Simulation summary

Calculations on the aqueous cleavage of the Si-O bond of SiF3-OB(OH)3⁻ (a cluster model of borosilicate glass) by water (helped by H3PO4) (3 further explicit waters, etchant at 1 mol/L, associative path) with ωB97M-V/SMD//B3LYP-D4 (remark: this method missed its lab check) yield an electronic energy of the third intermediate relative to the separated reactants (adduct) of -72.8 kJ/mol, an electronic energy of the fourth transition state relative to the separated reactants (Si-O forms) of -56.4 kJ/mol, an electronic energy of the fourth intermediate relative to the separated reactants (adduct) of -89.9 kJ/mol, an electronic energy of the fifth transition state relative to the separated reactants (Si-O breaks) of -54.7 kJ/mol and an electronic energy of the product complex relative to the separated reactants of -83.3 kJ/mol.
With ωB97M-V/SMD//B3LYP-D4, we obtain for the aqueous cleavage of the Si-Sn bond of SiH2(OH)-SnH3 (a cluster model of SiGeSn) by HF2⁻ (3 further explicit waters, etchant at 1 mol/L, direct path with no adduct) (remark: this method missed its lab check) an electronic energy of the third intermediate relative to the separated reactants (with the bond broken and a new group on the center) of -83.9 kJ/mol, an electronic energy of the fourth transition state relative to the separated reactants (2 H transfers) of -46.0 kJ/mol and an electronic energy of the product complex relative to the separated reactants of -149.4 kJ/mol.
With ωB97M-V/SMD//B3LYP-D4, we obtain for the aqueous cleavage of the Ge-Ge bond of GeH(OH)2-GeH3 (a cluster model of germanium) by F⁻ (3 further explicit waters, etchant at 1 mol/L, associative path) (remark: this method missed its lab check) an electronic energy of the third intermediate relative to the separated reactants (with the bond broken and a new group on the center) of 36.4 kJ/mol, an electronic energy of the fourth transition state relative to the separated reactants (H transfer) of 55.5 kJ/mol and an electronic energy of the product complex relative to the separated reactants of -41.9 kJ/mol.
Calculations on the aqueous Si(NH₂)₃-NHCH₃ + HF + H₃O⁺ reaction (Si–N cleavage, SiCN cluster model) (3 further explicit waters, etchant at 1 mol/L, its parts already together, associative path) with ωB97M-V/SMD//B3LYP-D4 (remark: this method missed its lab check) yield an electronic energy of the third intermediate relative to the separated reactants (adduct) of -214.8 kJ/mol, an electronic energy of the fourth transition state relative to the separated reactants (Si-F forms) of -177.8 kJ/mol, an electronic energy of the fourth intermediate relative to the separated reactants (adduct) of -260.1 kJ/mol, an electronic energy of the fifth transition state relative to the separated reactants (Si-N breaks) of -209.5 kJ/mol and an electronic energy of the product complex relative to the separated reactants of -304.6 kJ/mol.
With ωB97M-V/SMD//B3LYP-D4, we obtain for Si–N bond cleavage in the silicon nitride cluster model SiF₃-NHSiH₃ by HF with H₃PO₄ in aqueous solution (3 further explicit waters, etchant at 1 mol/L, its parts already together, associative path) (remark: this method missed its lab check) an electronic energy of the third intermediate relative to the separated reactants (adduct) of -131.9 kJ/mol and an electronic energy of the product complex relative to the separated reactants of -128.9 kJ/mol.
With ωB97M-V/SMD//B3LYP-D4, we obtain for the cleavage of the B–N bond by aqueous F⁻ in the B(OH)₂-NHSiH₃ cluster model of SiBN (3 further explicit waters, etchant at 1 mol/L, associative path) (remark: this method missed its lab check) an electronic energy of the third intermediate relative to the separated reactants (adduct) of 6.4 kJ/mol, an electronic energy of the fourth transition state relative to the separated reactants (B-N breaks) of 13.3 kJ/mol and an electronic energy of the product complex relative to the separated reactants of -57.2 kJ/mol.
With ωB97M-V/SMD//B3LYP-D4, we obtain for Si–N bond cleavage by aqueous HF₂⁻ in the silicon nitride cluster model Si(NH₂)₃-NHSi(OH)₃ (3 further explicit waters, etchant at 1 mol/L, associative path) (remark: this method missed its lab check) an electronic energy of the third intermediate relative to the separated reactants (adduct) of -88.4 kJ/mol, an electronic energy of the fourth transition state relative to the separated reactants (Si-N breaks) of -80.2 kJ/mol and an electronic energy of the product complex relative to the separated reactants of -136.8 kJ/mol.
With ωB97M-V/SMD//B3LYP-D4, we obtain for the aqueous cleavage of the Si-O bond of SiH-O at a corner of the cage Si4O6, whose other corners bear H (a cluster model of hydrogen silsesquioxane) by water (helped by H3PO4) (3 further explicit waters, etchant at 1 mol/L, associative path) (remark: this method missed its lab check) an electronic energy of the third intermediate relative to the separated reactants (adduct) of -31.3 kJ/mol, an electronic energy of the fourth transition state relative to the separated reactants (Si-O breaks and 3 H transfers) of 5.6 kJ/mol and an electronic energy of the product complex relative to the separated reactants of -114.8 kJ/mol.